crystal & space group & case & theory & donor ionization energy [eV] \\
\hline
Ba2TiSe4 & P2_1/m & vacancy on the Se sublattice (V_{Se}) & r²SCAN, against HSE06's band edges & 0.51 \\